Calculated properties

1. BaMg$_{3}$In$_{2}$ in C2/m, no. 12: DFT-r2SCAN occupation n_5p per Ba atom 6.0, normalized first moment of the occupied Ba 5p projected density of states about E$_{F}$ -13.86 eV, occupation n_5s per In atom 1.6, normalized first moment of the occupied In 5s projected density of states about E$_{F}$ -5.42 eV, occupation n_5p per In atom 3.5, normalized first moment of the occupied In 5p projected density of states about E$_{F}$ -1.59 eV
2. MnAu$_{5}$Zn$_{6}$ in Immm, no. 71: DFT-r2SCAN occupation n_3d per Mn atom 5.6, normalized first moment of the occupied Mn 3d projected density of states about E$_{F}$ -3.51 eV, occupation n_5d per Au atom 9.8, normalized first moment of the occupied Au 5d projected density of states about E$_{F}$ -5.30 eV, occupation n_3d per Zn atom 10, normalized first moment of the occupied Zn 3d projected density of states about E$_{F}$ -7.94 eV
3. PdInSn$_{3}$ in C2/m, no. 12: DFT-r2SCAN occupation n_5s per Sn atom 1.6, normalized first moment of the occupied Sn 5s projected density of states about E$_{F}$ -6.90 eV, occupation n_5p per Sn atom 2.4, normalized first moment of the occupied Sn 5p projected density of states about E$_{F}$ -3.29 eV
4. TiSn$_{3}$O$_{8}$ in Immm, no. 71: DFT-r2SCAN occupation n_3d per Ti atom 1.9, Ti 3d-band center vs. VBM (occupied states) -3.31 eV, occupation n_5s per Sn atom 0.6, Sn 5s-band center vs. VBM (occupied states) -6.69 eV, occupation n_5p per Sn atom 0.9, Sn 5p-band center vs. VBM (occupied states) -4.07 eV
5. YSi in P21/m: DFT-r2SCAN occupation n_4d per Y atom 2.2, normalized first moment of the occupied Y 4d projected density of states about E$_{F}$ -2.10 eV, occupation n_3p per Si atom 3.0, normalized first moment of the occupied Si 3p projected density of states about E$_{F}$ -3.04 eV
6. TaPtTe$_{5}$ in Cmcm, no. 63: r2SCAN+rVV10 occupation n_5p per Te atom 4.1, normalized first moment of the occupied Te 5p projected density of states about E$_{F}$ -3.20 eV
7. Bi$_{3}$O$_{2}$F$_{5}$ in Pnma, no. 62: DFT-r2SCAN occupation n_2p per F atom 5.6, F 2p-band center vs. VBM (occupied states) -3.10 eV
8. Ba2Cu2PtO6 in Cm: r2SCAN+U occupation n_2p per O atom 5.1, O 2p-band center vs. VBM (occupied states) -3.11 eV
9. LaPtP in I4$_{1}$md, no. 109: DFT-r2SCAN occupation n_3p per P atom 3.7, normalized first moment of the occupied P 3p projected density of states about E$_{F}$ -3.78 eV
10. Ni$_{2}$RhTe$_{6}$ in P$\bar{3}$1m, no. 162: r2SCAN+rVV10 occupation n_3d per Ni atom 8.8, normalized first moment of the occupied Ni 3d projected density of states about E$_{F}$ -2.54 eV, occupation n_4d per Rh atom 8.3, normalized first moment of the occupied Rh 4d projected density of states about E$_{F}$ -2.87 eV, occupation n_5s per Te atom 1.9, normalized first moment of the occupied Te 5s projected density of states about E$_{F}$ -11.72 eV
11. Sc4Mg3In2 in P-3m1: DFT-r2SCAN occupation n_3d per Sc atom 1.9, normalized first moment of the occupied Sc 3d projected density of states about E$_{F}$ -1.23 eV, occupation n_5s per In atom 1.4, normalized first moment of the occupied In 5s projected density of states about E$_{F}$ -5.94 eV, occupation n_5p per In atom 3.2, normalized first moment of the occupied In 5p projected density of states about E$_{F}$ -2.16 eV
12. Zn$_{3}$Ta$_{2}$O$_{8}$ in C2/c, no. 15: DFT-r2SCAN occupation n_3d per Zn atom 9.9, Zn 3d-band center vs. VBM (occupied states) -4.08 eV, occupation n_5d per Ta atom 2.3, Ta 5d-band center vs. VBM (occupied states) -3.59 eV, occupation n_2p per O atom 5.1, O 2p-band center vs. VBM (occupied states) -2.40 eV
13. Sc4MgCo3 in P4/mmm: DFT-r2SCAN occupation n_3d per Sc atom 2.0, normalized first moment of the occupied Sc 3d projected density of states about E$_{F}$ -1.57 eV, occupation n_3d per Co atom 7.9, normalized first moment of the occupied Co 3d projected density of states about E$_{F}$ -1.76 eV
14. Ba3Ag4Ge2 in C2/m: DFT-r2SCAN occupation n_4p per Ge atom 3.8, normalized first moment of the occupied Ge 4p projected density of states about E$_{F}$ -1.43 eV
15. Ti$_{3}$Cu$_{4}$In in P4/mmm, no. 123: DFT-r2SCAN occupation n_3d per Ti atom 3.0, normalized first moment of the occupied Ti 3d projected density of states about E$_{F}$ -1.67 eV, occupation n_3d per Cu atom 9.7, normalized first moment of the occupied Cu 3d projected density of states about E$_{F}$ -3.45 eV, occupation n_5s per In atom 1.3, normalized first moment of the occupied In 5s projected density of states about E$_{F}$ -6.69 eV
16. CaPdSi in P2$_{1}$/c, no. 14: DFT-r2SCAN occupation n_4d per Pd atom 9.4, normalized first moment of the occupied Pd 4d projected density of states about E$_{F}$ -3.76 eV, occupation n_3p per Si atom 3.4, normalized first moment of the occupied Si 3p projected density of states about E$_{F}$ -2.99 eV